First-principles data

r²SCAN gives orthorhombic K$_2$PuF$_6$ (space group Immm, #71) a magnetisation of 0.31 T.

r²SCAN predicts that tetragonal TiV$_4$Ru$_5$ (space group P4/mmm, #123) has a magnetisation of 0.27 T and a spin polarisation at Fermi level of 70 %.

r²SCAN gives monoclinic Cu$_3$Nb(PO$_4$)$_4$ (space group Pm, #6) a magnetisation of 0.083 T and a spin polarisation at Fermi level of -100 %.

r²SCAN+rVV10 predicts that ScPu2Cl6 (space group C2/m) has a magnetisation of 0.65 T and a spin polarisation at Fermi level of 100 %.

r²SCAN+U predicts that triclinic Fe$_9$O$_{10}$ (space group P$\bar{1}$, #2) has a magnetisation of 0.35 T. As measured, Fe0.9O (alloy, Fm-3m) has a saturation magnetisation of 0.276 T (low temperature, anomalous ferromagnetic-like off-stoichiometric sputtered film, antiferromagnetic in bulk, SQUID magnetometry).

r²SCAN gives cubic ScZrZn$_4$ (space group F$\bar{4}$3m, #216) a magnetisation of 0.23 T and a spin polarisation at Fermi level of 40 %.

r²SCAN gives monoclinic Na$_3$YNp$_2$S$_6$ (space group C2/m, #12) a magnetisation of 0.33 T.

r²SCAN predicts that thiospinel Ni2CoS4 (space group Fd-3m) has a magnetisation of 0.080 T and a spin polarisation at Fermi level of -52 %.

r²SCAN+U predicts that trigonal BaMnMoO$_6$ (space group P312, #149) has a magnetisation of 0.27 T.

r²SCAN gives trigonal CoRhPd (space group P3m1, #156) a magnetisation of 0.94 T and a spin polarisation at Fermi level of -47 %.

r²SCAN gives monoclinic Ca$_3$CePu$_2$N$_6$ (space group C2/m, #12) a magnetisation of 0.51 T.

r²SCAN gives tetragonal CrNi$_6$Al (space group P4/mmm, #123) a magnetisation of 0.18 T and a spin polarisation at Fermi level of 82 %.